Simulation summary

* intermetallic V2Mo13 [P-1]: r²SCAN+SOC near-Fermi-level density of states (DOS, window half-width ≈ 0.4 eV) 0.527 states/eV per atom
* intermetallic Fe13Ga9 [C2/m], neutral interstitial hydrogen atom, 44-atom simulation cell: DFT (PBEsol) near-Fermi-level density of states (DOS, window half-width ≈ 0.4 eV) 0.763 states/eV per atom, degree of spin polarisation around EF -40.81 %, net magnetic moment of the simulation cell (spin only) 51.02 μB, largest single-site spin moment (m_max) 2.179 μB
* scandium zirconium nitride ScZr6N8 [Fm-3m], neutral nitrogen interstitial, 30-atom simulation cell: MS-PBEl near-Fermi-level density of states (DOS, window half-width ≈ 0.4 eV) 0.184 states/eV per atom
* intermetallic MgCoPd6 [P4/mmm], platinum substitutional on palladium (next to 4 Mg and 8 Pd), 1 out of 24: HSE06 hybrid DFT near-Fermi-level density of states (DOS, window half-width ≈ 0.4 eV) 0.513 states/eV per atom, degree of spin polarisation around EF -41.73 %, net magnetic moment of the simulation cell (spin only) 15.55 μB, largest single-site spin moment (m_max) 2.555 μB
* Rb2NaNiF6 [Fm-3m], Co substituting for Ni, 1 in 4: vdW-DF near-Fermi-level density of states (DOS, window half-width ≈ 0.4 eV) 0.330 states/eV per atom, degree of spin polarisation around EF 29.75 %, net magnetic moment of the simulation cell (spin only) 7.331 μB, largest single-site spin moment (m_max) 3.084 μB
* IrNi2AgO6 [R3], F substituting for O (4-fold site), 1 in 24: r2SCAN meta-GGA (remark: doubtful) near-Fermi-level density of states (DOS, window half-width ≈ 0.4 eV) 0.462 states/eV per atom, degree of spin polarisation around EF 11.65 %, net magnetic moment of the simulation cell (spin only) 8.546 μB, largest single-site spin moment (m_max) 1.548 μB
* intermetallic YAu8Al2 [C2/m]: r2SCAN meta-GGA near-Fermi-level density of states (DOS, window half-width ≈ 0.4 eV) 0.279 states/eV per atom
* intermetallic SrCa8Mg4 [I4/mmm], barium substitutional on calcium (12-fold site), 12.5% Ba-doped: r2SCAN meta-GGA near-Fermi-level density of states (DOS, window half-width ≈ 0.4 eV) 0.962 states/eV per atom